Sc4RhAu2Ga (R-3m) (at 4.5 GPa) was studied in PBEsol+DMFT, where its largest lasting moment of a d shell in the paramagnet equals 0.026 μB, its largest instantaneous moment of a d shell equals 1.175 μB and its mass enhancement of the quasiparticles equals 1.008. ScCr2Ge2 (I4/mmm) was studied in PBEsol+DMFT, where its largest lasting moment of a d shell in the paramagnet equals 1.387 μB, its largest instantaneous moment of a d shell equals 2.417 μB and its mass enhancement of the quasiparticles equals 2.553. Within PBEsol+DMFT, cubic PtTi (No. 198) is found to have a largest lasting moment of a d shell in the paramagnet of 0.226 μB, a largest instantaneous moment of a d shell of 1.602 μB and a mass enhancement of the quasiparticles of 1.200. Within PBEsol+DMFT, GdNi2P2 (I4/mmm) is found to have a largest lasting moment of a d shell in the paramagnet of 0.038 μB, a largest instantaneous moment of a d shell of 0.967 μB and a mass enhancement of the quasiparticles of 1.145. PdPtBi2O8 (P2/m) (on the lattice of NiPtBi2O8) was studied in PBEsol+DMFT, where its largest lasting moment of a d shell in the paramagnet equals 0.352 μB, its largest instantaneous moment of a d shell equals 1.151 μB and its mass enhancement of the quasiparticles equals 1.319. Within PBEsol+DMFT, tetragonal Mn4Co3Ni (No. 123) is found to have a largest lasting moment of a d shell in the paramagnet of 3.367 μB and a largest instantaneous moment of a d shell of 3.562 μB. trigonal diiron silicide (Fe2Si) (No. 164) (uniaxial strain ε = -1.6% along [0001]) was studied in PBEsol+DMFT, where its largest lasting moment of a d shell in the paramagnet equals 2.292 μB and its largest instantaneous moment of a d shell equals 2.566 μB. Within PBEsol+DMFT, trigonal Mo3Se4Te2 (No. 156) is found to have a largest lasting moment of a d shell in the paramagnet of 0.078 μB and a largest instantaneous moment of a d shell of 1.766 μB. Within PBEsol+DMFT, hexagonal CaCo3CuB (No. 191) (+1.5% (0001) biaxial strain) is found to have a largest lasting moment of a d shell in the paramagnet of 0.546 μB, a largest instantaneous moment of a d shell of 1.464 μB and a mass enhancement of the quasiparticles of 2.007. orthorhombic SrCu2O3 (No. 59) (+1.6% (010) biaxial strain, out-of-plane dimension fixed) was studied in PBEsol+DMFT, where its largest lasting moment of a d shell in the paramagnet equals 0.798 μB and its largest instantaneous moment of a d shell equals 0.922 μB. W3MoSi2 (Fmm2) was studied in PBEsol+DMFT, where its largest lasting moment of a d shell in the paramagnet equals 0.085 μB, its largest instantaneous moment of a d shell equals 1.744 μB and its mass enhancement of the quasiparticles equals 1.033. tetragonal Mn2Fe5In (No. 139) was studied in PBEsol+DMFT, where its largest lasting moment of a d shell in the paramagnet equals 2.383 μB and its largest instantaneous moment of a d shell equals 2.640 μB.